First-principles data

monoclinic Ti₂ScKO₆ (C2/c), (001) surface plane, 5.9 Å thick
functional: HISS
electron affinity (EA): 1.4 eV

KTaO3 (R-3), (10-11) surface, 13.6 Å film
functional: HSE06
electron affinity (EA): 1.0 eV

monoclinic NbTaSnO₆ (Cm), (010) surface plane, 5.8 Å thick
functional: LDA
electron affinity (EA): 4.4 eV

trigonal PbLi₂F₆ (P-31m), (11-20) surface plane, 10.1 Å thick
functional: HSE06
electron affinity (EA): 6.9 eV

orthorhombic AuNaO₂ (Cmcm), (100) surface plane, 7.2 Å thick
functional: HISS
electron affinity (EA): 2.7 eV

rhombohedral ZrNa₂TeO₆ (R-3), (11-20) surface plane, 8.3 Å thick
functional: HSE06
electron affinity (EA): 3.8 eV

tetragonal Sn₂BeMgAs₄ (I-4), (100) surface plane, 8.7 Å thick
functional: HISS
electron affinity (EA): 3.7 eV

wolframite-type VFeO₄, (001) surface plane, 9.5 Å thick
functional: PBEsol
remark: not the ground state
electron affinity (EA): 6.0 eV